Simulation summary

r2SCAN run on La8IrAg2 intermetallic in C2/m finished: net magnetic moment μ = 0.1 Bohr magnetons per atom
r2SCAN run on TiCoIrPt intermetallic in Pmmm finished: net magnetic moment μ = 0.0 Bohr magnetons per atom
r2SCAN run on TaMoFe4 intermetallic in P-3m1 finished: net magnetic moment μ = 1.6 Bohr magnetons per atom
r2SCAN run on barium calcium platinum oxide Ba2CaPtO6 in Fm-3m finished: net magnetic moment μ = 0.2 Bohr magnetons per atom